With r²SCAN, we obtain for the nearest metal to an H on metal at an O vacancy holding two H (charge 0) in a-InGaZnO4 obtained at a quenching rate of 3 K ps⁻¹ (remark: such values missed their lab check; a learned potential made the glass; some sites include a lasting rearrangement of the glass) a size of the quadrupole coupling C_Q of ⁷¹Ga (mean over 5 sites where that is Ga) of 20.5 MHz, a size of the quadrupole coupling C_Q of ⁷¹Ga (lowest of 5 sites where that is Ga) of 12.2 MHz, a size of the quadrupole coupling C_Q of ⁷¹Ga (highest of 5 sites where that is Ga) of 32.6 MHz and a scatter (1σ) of the size of the quadrupole coupling C_Q of ⁷¹Ga (over 5 sites where that is Ga) of 8.3 MHz.
With r²SCAN, we obtain for the metal atom (of those within 4 Å) whose 1s level changes most at an O vacancy (charge +2) in amorphous Ga2O3 (remark: such values missed their lab check; a learned potential made the glass; some sites aren't minima in HSE06; some sites include a lasting rearrangement of the glass) a size of the quadrupole coupling C_Q of ⁷¹Ga (mean over 16 sites where that is Ga) of 27.5 MHz, a size of the quadrupole coupling C_Q of ⁷¹Ga (lowest of 16 sites where that is Ga) of 9.5 MHz, a size of the quadrupole coupling C_Q of ⁷¹Ga (highest of 16 sites where that is Ga) of 53.5 MHz, a scatter (1σ) of the size of the quadrupole coupling C_Q of ⁷¹Ga (over 16 sites where that is Ga) of 13.1 MHz, a size of the quadrupole coupling C_Q of ⁷¹Ga (mean over the 12 sites where it's bonded to 4 O) of 30.4 MHz and a size of the quadrupole coupling C_Q of ⁷¹Ga (mean over the 3 sites where it's bonded to 5 O) of 16.8 MHz.
Calculations on the metal atom (of those within 4 Å) whose 1s level changes most at an O vacancy (charge +2) in amorphous oxide of In and Ga in the atomic ratio 2:1 with HSE06 on r2SCAN geometries (remark: such values missed their lab check; a learned potential made the glass; some sites aren't minima in HSE06; some sites include a lasting rearrangement of the glass) yield a size of the quadrupole coupling C_Q of ⁷¹Ga (mean over 4 sites where that is Ga) of 20.2 MHz, a size of the quadrupole coupling C_Q of ⁷¹Ga (lowest of 4 sites where that is Ga) of 9.4 MHz, a size of the quadrupole coupling C_Q of ⁷¹Ga (highest of 4 sites where that is Ga) of 31.9 MHz and a scatter (1σ) of the size of the quadrupole coupling C_Q of ⁷¹Ga (over 4 sites where that is Ga) of 11.4 MHz.
Calculations on the nearest metal to an H on metal at interstitial H (charge -1) in amorphous In-Ga oxide (In:Ga = 1:1) with r²SCAN (remark: such values missed their lab check; a learned potential made the glass; some sites include a lasting rearrangement of the glass; most sites probably have a lower form) yield a size of the quadrupole coupling C_Q of ⁷¹Ga (mean over 10 sites where that is Ga) of 18.6 MHz, a size of the quadrupole coupling C_Q of ⁷¹Ga (lowest of 10 sites where that is Ga) of 10.3 MHz, a size of the quadrupole coupling C_Q of ⁷¹Ga (highest of 10 sites where that is Ga) of 24.8 MHz, a scatter (1σ) of the size of the quadrupole coupling C_Q of ⁷¹Ga (over 10 sites where that is Ga) of 4.7 MHz, a size of the quadrupole coupling C_Q of ⁷¹Ga (mean over the 4 sites where it's bonded to 3 O and 1 H) of 18.4 MHz and a size of the quadrupole coupling C_Q of ⁷¹Ga (mean over the 5 sites where it's bonded to 4 O and 1 H) of 18.9 MHz.
With r²SCAN, we obtain for the nearest metal to an H on metal at an O vacancy holding one H (charge +1) in amorphous oxide of In and Ga in the atomic ratio 3:1 (remark: such values missed their lab check; a learned potential made the glass) a size of the quadrupole coupling C_Q of ⁷¹Ga (mean over 7 sites where that is Ga) of 15.1 MHz, a size of the quadrupole coupling C_Q of ⁷¹Ga (lowest of 7 sites where that is Ga) of 7.8 MHz, a size of the quadrupole coupling C_Q of ⁷¹Ga (highest of 7 sites where that is Ga) of 21.8 MHz and a scatter (1σ) of the size of the quadrupole coupling C_Q of ⁷¹Ga (over 7 sites where that is Ga) of 5.1 MHz.
Calculations on the nearest metal to an H on metal at interstitial H (charge -1) in amorphous oxide with a metal composition of In:Ga:Zn = 2:1:1 with LAK on r2SCAN geometries (remark: such values missed their lab check; a learned potential made the glass; some sites include a lasting rearrangement of the glass; most sites probably have a lower form) yield a size of the quadrupole coupling C_Q of ⁷¹Ga (highest of 7 sites where that is Ga) of 29.0 MHz, a scatter (1σ) of the size of the quadrupole coupling C_Q of ⁷¹Ga (over 7 sites where that is Ga) of 9.6 MHz, a size of the quadrupole coupling C_Q of ⁷¹Ga (mean over the 3 sites where it's bonded to 3 O and 1 H) of 23.7 MHz and a size of the quadrupole coupling C_Q of ⁷¹Ga (mean over the 4 sites where it's bonded to 4 O and 1 H) of 10.5 MHz.
Calculations on a metal with a share of the trapped electrons at an O vacancy (charge 0) in amorphous Ga-Zn oxide (Ga:Zn = 1:2) with LAK on r2SCAN geometries (remark: such values missed their lab check; a learned potential made the glass; some sites include a lasting rearrangement of the glass) yield a size of the quadrupole coupling C_Q of ⁷¹Ga (mean over 9 sites where that is Ga) of 23.5 MHz, a size of the quadrupole coupling C_Q of ⁷¹Ga (lowest of 9 sites where that is Ga) of 14.1 MHz, a size of the quadrupole coupling C_Q of ⁷¹Ga (highest of 9 sites where that is Ga) of 30.9 MHz and a scatter (1σ) of the size of the quadrupole coupling C_Q of ⁷¹Ga (over 9 sites where that is Ga) of 6.5 MHz.
With r²SCAN, we obtain for a metal with a share of the trapped electrons at interstitial H (charge -1; with two electrons trapped on metals) in amorphous oxide with a metal composition of In:Ga:Zn = 1:3:2 (remark: such values missed their lab check; a learned potential made the glass; some sites include a lasting rearrangement of the glass; most sites are probably less stable than at charge +1) a size of the quadrupole coupling C_Q of ⁷¹Ga (highest of 15 sites where that is Ga) of 31.9 MHz and a scatter (1σ) of the size of the quadrupole coupling C_Q of ⁷¹Ga (over 15 sites where that is Ga) of 6.3 MHz.
With r²SCAN, we obtain for the metal atom (of those within 4 Å) whose 1s level changes most at an O vacancy (charge +2) in amorphous oxide with a metal composition of In:Ga:Zn = 1:4:1 (remark: such values missed their lab check; a learned potential made the glass; some sites include a lasting rearrangement of the glass) a size of the quadrupole coupling C_Q of ⁷¹Ga (mean over 6 sites where that is Ga) of 24.2 MHz, a size of the quadrupole coupling C_Q of ⁷¹Ga (lowest of 6 sites where that is Ga) of 8.9 MHz, a size of the quadrupole coupling C_Q of ⁷¹Ga (highest of 6 sites where that is Ga) of 52.0 MHz and a scatter (1σ) of the size of the quadrupole coupling C_Q of ⁷¹Ga (over 6 sites where that is Ga) of 15.2 MHz.